{"formula": "ScAl3", "sg": "Pm-3m", "case": "L12 structure, under a constant hydrostatic pressure of 4 GPa, in tension along [100], other stresses relaxed, stress and strain counted from the hydrostatic state", "xc": "r2SCAN", "spacing of the Al-Al neighbours stretched most by the load at 0% strain in tension [Å]": 2.850, "spacing of the Al-Al neighbours stretched most by the load at 1% strain in tension [Å]": 2.861, "spacing of the Al-Al neighbours stretched most by the load at 2.5% strain in tension [Å]": 2.880, "spacing of the Al-Al neighbours stretched most by the load at 5% strain in tension [Å]": 2.911, "spacing of the Al-Al neighbours stretched most by the load at 7.5% strain in tension [Å]": 2.943, "spacing of the Al-Al neighbours stretched most by the load at 10% strain in tension [Å]": 2.976}
{"formula": "six-coordinate site of α-AlF3(01-12)", "case": "reaction Al* + 3 F* + 3 Hacac(g) → Al vacancy + Al(acac)3(g) + 3 HF(g) at a top Al atom (originally bonded to 6 F), 1.92 nm² cell", "xc": "RPBE//r²SCAN+rVV10", "remark": "r2SCAN+rVV10 missed its lab check on which materials etch", "energy of the overall reaction per atom removed [eV]": 3.11}
{"formula": "Ga3AlP4", "sg": "P-43m", "case": "Na on Ga's site, an ordered alloy", "xc": "DD-RSH-CAM", "remark": "a further charge may be stable", "lowest charge state that is stable [e]": -2}
{"formula": "H-containing Au_Si complex near the interface of HfO2/SiO2 on Si0.75Ge0.25(001) coherently strained to Si", "case": "3.0 Å into the Si0.75Ge0.25 from interface 1, the upper (001) face of Si0.75Ge0.25 against SiO2", "xc": "r2SCAN", "remark": "one site in one model; not checked against measurements", "defect transition level (0/-1) above EV of Si0.75Ge0.25 [eV]": 0.38}
{"formula": "a-Ga-Zn-O (cation ratio Ga:Zn = 5:1)", "case": "O atom (neighbours Ga at 1.87 Å (which has 5 O), Zn at 1.90 Å (3 O), Ga at 1.92 Å (6 O)), defect-free, quenched sample 4, 1 eV broadening, energy scale calibrated to ZnO's measured peak", "xc": "LAK with a full core hole on r²SCAN geometries", "remark": "such values missed their lab check; a learned potential made the glass", "photon energy at which the O K-edge absorption cross section first reaches 0.25 Mb [eV]": 532.61, "O K-edge XAS centroid (528–548 eV) [eV]": 539.00, "O K-edge NEXAFS peak position (1st of 3) [eV]": 535.0, "energy of the 2nd of 3 peaks in the O K-edge XANES [eV]": 538.1, "O K-edge absorption peak energy (3rd of 3 peaks) [eV]": 540.5}
{"formula": "hydroxylated α-Al2O3(0001), with 15.3 bridging OH per nm²", "case": "reaction O-AlMe2* + O3 → O-AlMe(CH2-OOOH)* (oxidant's insertion; following O-H* + AlMe3 → O-AlMe2* + CH4; the grafted Al is bonded to one O and one OH of the surface), 1.37 nm² cell", "xc": "rev-vdW-DF2//r²SCAN+rVV10", "remark": "not checked against measurements; a higher saddle may lie on the way; one determinant describes ozone poorly; other bonds change too", "reverse activation barrier, largest minimum-to-saddle rise [eV]": 2.59}
{"formula": "monoclinic Ga2O3", "case": "Pb incorporated on the Ga sublattice (Pb_Ga), on the Ga site with 6 O neighbours at a mean 2.00 Å, net spin 1 μB at charge 0 and 0 μB at charge -1", "xc": "HSE06 + one-dimensional multiphonon theory", "remark": "one charge is never the lowest (negative U); such values missed their lab check badly, and real capture can be far faster", "direct multiphonon-emission cross section for conduction-band electron capture at 300 K, q = 0 [cm²]": 1.5e-13, "direct multiphonon-emission cross section for conduction-band electron capture at 150 K, q = 0 [cm²]": 2.4e-13, "direct multiphonon-emission cross section for conduction-band electron capture at 450 K, q = 0 [cm²]": 1.1e-13, "electron trapping coefficient at 300 K via direct multiphonon emission, trap charge state 0 prior to capture [cm³/s]": 3.4e-06, "activation energy of the electron capture cross-section near 300 K, charge state 0 [eV]": -0.02}
{"formula": "cation-codoped polar orthorhombic HfO2 containing Y (6.25% of cation sites) and P (6.25% of cation sites)", "case": "stress-free, one quasi-random Hf28Y2P2O64 cell", "xc": "r²SCAN+rVV10", "CN_eff(Y)": 6.3, "mean Y bond length [Å]": 2.255, "CN_eff(Hf)": 6.3, "mean Hf bond length [Å]": 2.116, "CN_eff(P)": 4.0, "mean P bond length [Å]": 1.558}